Calculated properties

Compound & Symmetry & Case & Method & Remark & Result & experimental value \\
\hline
orthorhombic intermetallic Y$_2$AuIn$_8$ & Cmmm, #65 & neutral Y-on-In antisite (Y$_\text{In}$) (site 3 of 3), 33-atom cell & SG4 & - & average DOS within approximately ±0.4 eV of the Fermi level 0.431 states/eV per atom & - \\
rhombohedral AgIrO$_6$PdPt & R3, #146 & - & MS1 & - & formation energy -0.31 eV/atom & - \\
Nb5CrMn4 & P4/mmm & - & r2SCAN+rVV10 & - & average volume per atom 14.2 Å3/atom & - \\
monoclinic beryllium zinc telluride (BeZnTe$_2$) & Cm, #8 & - & r2SCAN & - & incompressibility 55 GPa & - \\
Li3YAs2 & - & (10-10) film, about 11 Å thick (on the ordered crystal's own axes) & HSEsol & - & theoretical electronic band gap 0.62 eV & - \\
tetragonal intermetallic PtAuAl$_4$ & P4/mmm, #123 & Cd replacing Al (Cd$_\text{Al}$), 1 in 16 & SCAN+rVV10 & - & average DOS within approximately ±0.4 eV of the Fermi level 0.350 states/eV per atom & - \\
thortveitite-type scandium pyrogermanate & C2/m, #12 & Te replacing Ge (Te$_\text{Ge}$), 1 in 6 & r2SCAN & - & lattice parameter a 6.639 Å; b lattice parameter 8.526 Å; c lattice constant 4.881 Å; doped-site bond distance d$_{avg}$, averaged over the 4 nearest neighbours 1.971 Å; ΔV/V (per-atom volumes) -0.506 % & - \\
B3 aluminium phosphide & - & W replacing Al (W$_\text{Al}$), 1 in 27 & LDA & doubtful: the moment doesn't fit the electron count, so bands are partly filled on this k-mesh & theoretical max. energy gap near E$_F$ 0.723 eV; theoretical energy gap between occupied and unoccupied states 0.000 eV & undoped AlP (F-43m): band gap = 2.45 eV (300 K, indirect) \\
Zr3Si2Ge & C2/c & - & LDA & doubtful: it includes the strain energy of another functional's geometry & enthalpy of mixing ΔH$_{mix}$ from the Cmcm end members ZrSi and ZrGe 7.373 meV per atom & - \\
Sr2ZrSnO6 & P21/c & (010) surface, 5.8 Å film & HSE06 & - & E$_{surf}$ 1.12 J/m² & - \\
orthorhombic zirconium platinum silicide (Zr$_2$PtSi$_2$) & Immm, #71 & (100) surface plane, 7.6 Å film & HSE12 & - & theoretical electronic band gap 0.00 eV & - \\
tetragonal intermetallic MgZrNi$_2$Bi$_2$(110) & I$\bar{4}$2d, #122 & 8.7 Å film & r2SCAN & - & E$_{vac}$ − E$_{VBM}$ 3.96 eV & - \\
Cs5AuBr4 & I4/mmm & (110) surface, 14.4 Å film & HSE06 & - & E$_{vac}$ − E$_{CBM}$ 1.40 eV & - \\
A15 chromium metal & - & substitutional Hf dopant (Hf$_\text{Cr}$) (14-fold site), 1 in 32 & PBEsol & - & average DOS within approximately ±0.4 eV of the Fermi level 0.828 states/eV per atom & - \\
orthorhombic strontium indium gallium sulfide (Sr$_2$InGa$_3$S$_8$) & P222, #16 & - & PET-MAD-S 1.6 (machine-learned potential) & - & average volume per atom 24.4 Å3/atom & - \\
monoclinic cadmium mercury oxide (Cd$_4$HgO$_5$) & C2/m, #12 & (100) surface plane, 14.4 Å film & r2SCAN+D3(BJ) & - & E$_{vac}$ − E$_{VBM}$ 4.72 eV & - \\